At the r2SCAN level, YPtZn in No. 62 shows a permittivity at 633 nm (ε1) of -3.0 and a permittivity at 633 nm (ε2) of 13.

At the r2SCAN level, Rh4Sn3Bi in No. 6 shows a permittivity at 633 nm (ε1) of -1.3 and a permittivity at 633 nm (ε2) of 17.

According to r2SCAN, BaSr2Ag6 in P6/mmm has a permittivity at 633 nm (ε1) of -8.9 and a permittivity at 633 nm (ε2) of 13.

According to r2SCAN, Ca5RhAg4 in No. 123 has a permittivity at 633 nm (ε1) of -9.1 and a permittivity at 633 nm (ε2) of 8.2.

At the r2SCAN level, Sr4Cu3Ga in No. 25 shows a permittivity at 633 nm (ε1) of -5.5 and a permittivity at 633 nm (ε2) of 8.9.

According to r2SCAN, YRhSn3 in No. 107 has a permittivity at 633 nm (ε1) of 0.47 and a permittivity at 633 nm (ε2) of 25.

At the r2SCAN level, TiMnNiGa in F-43m shows a permittivity at 633 nm (ε1) of 1.7 and a permittivity at 633 nm (ε2) of 24.

At the r2SCAN level, ScMg2Pt3 in No. 123 shows a permittivity at 633 nm (ε1) of -11 and a permittivity at 633 nm (ε2) of 16.

At the r2SCAN level, Hf6Rh5Zn in Immm shows a permittivity at 633 nm (ε1) of -4.9 and a permittivity at 633 nm (ε2) of 11.

According to r2SCAN, LaGaGe in P3m1 has a permittivity at 633 nm (ε1) of 7.4 and a permittivity at 633 nm (ε2) of 18.

At the r2SCAN level, Y2FeGa in No. 123 shows a permittivity at 633 nm (ε1) of 7.3 and a permittivity at 633 nm (ε2) of 19.

At the r2SCAN level, Pt9AgZn2 in P4/mmm shows a permittivity at 633 nm (ε1) of -16 and a permittivity at 633 nm (ε2) of 22.

According to r2SCAN, La8RhAg2 in C2/m has a permittivity at 633 nm (ε1) of -11 and a permittivity at 633 nm (ε2) of 19.

According to r2SCAN, LaAu4In in No. 216 has a permittivity at 633 nm (ε1) of -11 and a permittivity at 633 nm (ε2) of 20.

According to r2SCAN, Sr3Al2TiO9 in No. 164 has a permittivity at 633 nm (ε1) of 1.7 and a permittivity at 633 nm (ε2) of 0.76.

According to r2SCAN, Ba2RhIrZn6 in No. 166 has a permittivity at 633 nm (ε1) of 4.7 and a permittivity at 633 nm (ε2) of 9.1.

At the r2SCAN level, ZrRhCu2 in No. 139 shows a permittivity at 633 nm (ε1) of 20 and a permittivity at 633 nm (ε2) of 19.

At the r2SCAN level, AgZn5Al2 in Pbam shows a permittivity at 633 nm (ε1) of -31 and a permittivity at 633 nm (ε2) of 8.7.

According to r2SCAN, Rh10GeAs4 in R-3m has a permittivity at 633 nm (ε1) of 0.51 and a permittivity at 633 nm (ε2) of 15.

According to r2SCAN, MnGa in No. 139 has a permittivity at 633 nm (ε1) of -1.3 and a permittivity at 633 nm (ε2) of 24.

According to r²SCAN+U, CrSnO4 in No. 119 has a permittivity at 633 nm (ε1) of 2.7 and a permittivity at 633 nm (ε2) of 1.1.

At the r2SCAN level, LiY3Tl4 in No. 166 shows a permittivity at 633 nm (ε1) of -6.5 and a permittivity at 633 nm (ε2) of 23.

At the r2SCAN level, Pd5InAl2 in No. 139 shows a permittivity at 633 nm (ε1) of -9.4 and a permittivity at 633 nm (ε2) of 14.

At the r2SCAN level, Cr2IrC in No. 194 shows a permittivity at 633 nm (ε1) of -2.4 and a permittivity at 633 nm (ε2) of 37.